Computed values

When the ligand transfer F* + Sn(CH3)4 → CH3* + SnF(CH3)3, which hands CH3 to a top Si atom (originally bonded to 3 O and 1 F) on α-cristobalite SiO2(101), θ(F) = 4.9 nm⁻² (1.63 nm² cell) is calculated with r2SCAN+rVV10, the r(C-Si) at the TS, bond formed is 2.05 Å, the r(Sn-F) at the TS, bond formed is 2.41 Å, the Sn-C separation at the saddle point (bond broken in the reaction) is 2.49 Å, the F-Si separation at the saddle point (bond broken in the reaction) is 1.67 Å and the lower limit of the imaginary vibrational frequency at the transition state is 84 cm^-1.